{"compound": "Mo2Mn2FeCoGa2", "space_group": "P-4m2", "method": "r2SCAN", "mean density of states in a window of roughly ±0.2 eV centred on E_F [states/eV per atom]": 0.743}
{"compound": "SrCu2GeSb2", "space_group": "P-3m1", "system": "(0001) biaxial strain, ε = +1%", "method": "optB88-vdW", "mean density of states in a window of roughly ±0.2 eV centred on E_F [states/eV per atom]": 0.129}
{"compound": "Sn2ZrS4Te2", "space_group": "P-3m1", "system": "-2.25% strain along the [11-20] axis, no transverse cell relaxation", "method": "HSE06", "mean density of states in a window of roughly ±0.2 eV centred on E_F [states/eV per atom]": 0.194}
{"compound": "Fe2MnPd", "space_group": "Fm-3m", "method": "WC", "mean density of states in a window of roughly ±0.2 eV centred on E_F [states/eV per atom]": 0.956, "Fermi-surface average of v_F [10⁵ m/s]": 2.597, "spin polarization around the Fermi energy [%]": -62.10, "largest local spin magnetic moment μ_spin [μB]": 3.066}
{"compound": "Hf2Ni3Si4", "space_group": "P-3m1", "system": "using the Ti2Ni3Si4 cell parameters", "method": "PBEsol", "mean density of states in a window of roughly ±0.2 eV centred on E_F [states/eV per atom]": 0.455}
{"compound": "kotulskite (PdTe)", "space_group": "P6_3/mmc", "system": "[1-100]–[0001] shear strain: +2.25%", "method": "vdW-DF2", "mean density of states in a window of roughly ±0.2 eV centred on E_F [states/eV per atom]": 0.517, "Fermi-surface average of v_F [10⁵ m/s]": 5.674}
{"compound": "Ge2BiSbTe6", "space_group": "Cm", "method": "LDA", "mean density of states in a window of roughly ±0.2 eV centred on E_F [states/eV per atom]": 0.330}
{"compound": "Gd3S2F4", "space_group": "I4/mmm", "method": "r2SCAN", "remark": "doubtful: the average over energy may be far from the value at the Fermi level itself, and can even change the other way", "mean density of states in a window of roughly ±0.2 eV centred on E_F [states/eV per atom]": 1.189}
{"compound": "MnAl", "space_group": "Pm-3m", "system": "(110) biaxial strain, ε = -0.5%", "method": "HSE06", "mean density of states in a window of roughly ±0.2 eV centred on E_F [states/eV per atom]": 0.296, "spin polarization around the Fermi energy [%]": -43.09, "largest local spin magnetic moment μ_spin [μB]": 3.720, "measured": "unstrained MnAl (τ, P4/mmm): ordered moment 1.94 μB (for Mn)"}
{"compound": "2H-TaS2", "space_group": "P6_3/mmc", "system": "uniaxially strained by +2.4% along [1-100]", "method": "r²SCAN+rVV10", "mean density of states in a window of roughly ±0.2 eV centred on E_F [states/eV per atom]": 0.774, "energy relative to the unstrained structure [meV/atom]": 6.509, "σ (uniaxial, tension positive) [GPa]": 4.352}
{"compound": "ZrTaRu2", "space_group": "P4/mmm", "system": "uniaxially strained by -1.2% along [100]", "method": "SCAN+rVV10", "mean density of states in a window of roughly ±0.2 eV centred on E_F [states/eV per atom]": 0.758, "Fermi-surface average of v_F [10⁵ m/s]": 3.842, "energy relative to the unstrained structure [meV/atom]": 2.444, "σ (uniaxial, tension positive) [GPa]": -3.702}
{"compound": "Hf2Nb3Te4", "space_group": "Cm", "method": "optB88-vdW", "mean density of states in a window of roughly ±0.2 eV centred on E_F [states/eV per atom]": 0.448}